Simulation summary

crystal & space group & system & functional & remark & result \\
\hline
Zn$_{5}$Pd & Amm2 & - & HSE06 & doubtful: it includes the strain energy of another functional's geometry & formation energy per atom -0.26 eV atom⁻¹ \\
delafossite copper indium oxide & R$\bar{3}$m & substitutional Pd impurity at the Cu site (PdCu), 1 in every 7 substituted & PBEsol & doubtful: the moment doesn't fit the electron count, so bands are partly filled on this k-mesh & computed energy gap between occupied and unoccupied states 0.000 eV \\
ordered In$_{0.125}$Al$_{0.875}$As & Pmm2 & neutral vacancy on the As sublattice (VAs) (site 2 of 6), simulation box of 32 atoms & r2SCAN & - & mean outward displacement of first-shell atoms from the defect site -0.122 angstrom; largest host-atom relaxation distance 0.133 angstrom \\
ordered CaGa$_{0.5}$Al$_{0.5}$ & Cmcm & neutral interstitial H ($\mathrm{H_{i}}$), simulation box of 32 atoms & AM05 & - & electronic DOS in a window of about ±0.4 eV centered on the Fermi energy 0.581 states/eV per atom \\
disodium hexafluorotitanate & P$\bar{3}$1m & - & PBEsol & - & formation energy per atom -3.20 eV atom⁻¹ \\
Hf2MoWO10 & Pm & - & PBEsol & - & CBM effective mass 0.91 m_0 \\
Sn$_{2}$La$_{5}$Ge & Pbam & (010) facet, d$_{slab}$ = 12.7 Å & PBEsol & - & electronic DOS in a window of about ±0.2 eV centered on the Fermi energy 0.877 states/eV per atom \\
Al$_{6}$CuNi$_{2}$Pt$_{3}$ & Cmmm & - & HSE06 & - & electronic DOS in a window of about ±0.4 eV centered on the Fermi energy 0.266 states/eV per atom \\
AlSr$_{3}$O$_{4}$H & I4/mcm & neutral vacancy on the O sublattice (VO), 36-atom host supercell, chemical potentials taken from the elemental phases & vdW-DF2 & doubtful: it includes the strain energy of another functional's geometry & formation enthalpy 6.83 eV \\
Sr3Cu3Zn8 & Immm & Al substituting for Zn (4-fold site), 12.5% Al & LDA & - & electronic DOS in a window of about ±0.4 eV centered on the Fermi energy 0.430 states/eV per atom \\
LaYCu2Si2 & P-3m1 & (11-20) surface, 8.3 Å film & AM05 & doubtful: it includes the strain energy of another functional's geometry & surface energy per unit area 1.60 J/m² \\
SrSbO2Cl & Cmcm & - & PBEsol & - & elastic-constant Debye temperature T$_{D}$ 297.4 K \\